Computed values

At the r²SCAN+rVV10 level, tin hexaselenohypodiphosphate (space group P2_1/c) shows a lattice thermal conductivity in its best direction at 300 K by the Boltzmann equation in r2SCAN of 0.59 W/(m K).

At the DFT-r2SCAN level, vysotskite (PdS) (space group P42/m) shows a shear modulus of 36 GPa and a Young's modulus of 98 GPa.

At the DFT-r2SCAN level, SrPdHg4 (space group Cmcm) shows a magnetic moment of 0.00 μB/atom.

According to DFT-r2SCAN, Sc9Al3N2 (space group P-3m1) has a formation energy of -0.90 eV/atom.

According to DFT-HSE06, CsTmS2 (space group R-3m) (remark: 4f levels left out) has a calculated least direct gap of 3.72 eV.

At the a photodiode's simulation (drift-diffusion, with HSE06's gap and AMSET on r²SCAN's bands) level, Ag2ZnSnTe4 (space group I-4) (wavelength: 900, thickness: 500, diameter: 5, bias: 0, gap: HSE06, bands: semilocal) shows a photodiode bandwidth of 58.62 GHz, a quantum efficiency at 900 nm of 94 %, a bandwidth-efficiency product of 55.33 GHz and a saturation current density of 5411.2 A/cm².

At the r²SCAN+rVV10, with independent particles level, fcc praseodymium (space group Fm-3m) shows a film's extinction coefficient k at 193 nm of 1.28 and a film's refractive index n at 193 nm of 0.40.

According to DFT-r2SCAN, MgCdSe2 (space group P-4m2) has an electronic permittivity of 5.18.